Formula & Space group & Case & Method & Remark & Result \\
\hline
one V atom on free-standing monolayer 1H-WS2 with two neighbouring S vacancies in the upper face & - & where it lands from below & r²SCAN+rVV10 & - & net Bader charge of V 1.12 e; Hirshfeld spin moment of V 3.01 Bohr magnetons; total spin moment M$_{tot}$ 3 Bohr magnetons; nearest-neighbour V–S distance 2.34 Å; nearest-neighbour V–W distance 2.96 Å \\
V (single atom) / free-standing pristine 1L 1T-PtS$_2$ & - & at the relaxed adatom position & r²SCAN+rVV10 & - & net Bader charge of V 1.53 e; Hirshfeld spin moment of V 1.51 Bohr magnetons; total spin moment M$_{tot}$ 1 Bohr magnetons; nearest-neighbour V–S distance 2.27 Å; nearest-neighbour V–Pt distance 2.43 Å \\
AlRu & Pm-3m, cubic & V substituting for Ru at the (112) antiphase boundary, displacement vector 1/2[11-1], after lateral displacement from the ideal structure & r2SCAN meta-GGA & - & Q$_{Bader}$(V), site nearest the fault plane 0.84 e; nearest-neighbor distance of V on the site nearest the fault plane 2.374 Å; vanadium Bader net charge away from the fault (bulk-like site) 0.80 e; nearest-neighbor distance of V far from the fault 2.542 Å; defect relaxation volume away from the fault, in the bulk-like region 2.8 Å3 \\
Rh & Fm-3m, cubic & Rh-site V at the energy barrier top for 1/6[11-2] shear on (111) & r2SCAN meta-GGA & - & Q$_{Bader}$(V), site nearest the fault plane 1.29 e; nearest-neighbor distance of V on the site nearest the fault plane 2.597 Å; vanadium Bader net charge away from the fault (bulk-like site) 1.30 e; nearest-neighbor distance of V far from the fault 2.65 Å; defect relaxation volume away from the fault, in the bulk-like region -1.0 Å3 \\
V (single atom) / free-standing pristine 1L 1T-SnS$_2$ & - & at the relaxed adatom position & r²SCAN+rVV10 & - & net Bader charge of V 1.29 e; nearest-neighbour V–S distance 2.29 Å; nearest-neighbour V–Sn distance 2.58 Å \\
Ag & Fm-3m, cubic & substitutional V on the Ag site at the (111) intrinsic stacking fault & r2SCAN meta-GGA & - & Q$_{Bader}$(V), site nearest the fault plane 0.94 e; nearest-neighbor distance of V on the site nearest the fault plane 2.894 Å; vanadium Bader net charge away from the fault (bulk-like site) 0.94 e; nearest-neighbor distance of V far from the fault 2.892 Å; defect relaxation volume away from the fault, in the bulk-like region -0.8 Å3 \\
α-cristobalite SiO2(101) with 4.9 single silanols per nm² & - & V atom (in C6H14O3V; bonded to 3 O, and to O of the surface) of the adsorbed product of the step O-H* + VO(OiPr)3 → O-VO(OiPr)2* + iPrOH, coverage 0.61 per nm² & r²SCAN on r²SCAN+rVV10 geometries & the product may have lower forms & initial-state Bader charge of V (no core hole) 2.20 e; atoms-in-molecules (AIM) charge on V with the core vacancy present and its charge counted 1.91 e; extra electrons in the adsorbate's Bader volumes with the core hole relative to the ground state (overestimate of charge transfer) 0.33 \\
vanadium interstitial in amorphous SiO$_2$ & - & defect charge +1, ensemble average over cells & r2SCAN meta-GGA & a learned potential made the glass & Bader atomic charge of V at the migration starting point 0.95 e; total magnetic moment in the initial state of migration 4 Bohr magnetons; nearest-neighbor distance of V in the initial state of migration 2.19 Å; lattice strain energy of the amorphous network before the migration jump 0.63 eV \\
single V atom on freestanding 1H-TaS$_2$ monolayer with an S divacancy formed by removing the top and bottom S atoms of one column & - & at the relaxed adatom position & rev-vdW-DF2 & - & net Bader charge of V 0.71 e; Hirshfeld spin moment of V 1.19 Bohr magnetons; total spin moment M$_{tot}$ 1.74 Bohr magnetons; nearest-neighbour V–S distance 2.30 Å; nearest-neighbour V–Ta distance 2.59 Å \\
Cu & Fm-3m, cubic & Cu-site V at the energy barrier top for 1/2[1-10] shear on (110) & r2SCAN meta-GGA & - & Q$_{Bader}$(V), site nearest the fault plane 1.01 e; nearest-neighbor distance of V on the site nearest the fault plane 2.384 Å; vanadium Bader net charge away from the fault (bulk-like site) 1.02 e; nearest-neighbor distance of V far from the fault 2.556 Å; defect relaxation volume away from the fault, in the bulk-like region 3.8 Å3 \\